Calculated properties

Calculations on O_i in a-InGaZnO₄ (quench rate 3 K/ps) (at a site where it rests at charge 0 as a peroxide ion, with O bonded to Zn at 1.97 Å, Ga at 2.11 Å, In at 2.29 Å, and O bonded to Zn at 2.08 Å, Zn at 2.14 Å) with HSE06 (relaxed in HSE06) (remark: a learned potential made the glass; not checked against measurements, and a related check on crystals missed; the RPA puts such levels lower in energy; one site in one model; includes a lasting rearrangement of the glass) yield a (2-/0) transition level below the conduction band of 1.06 eV.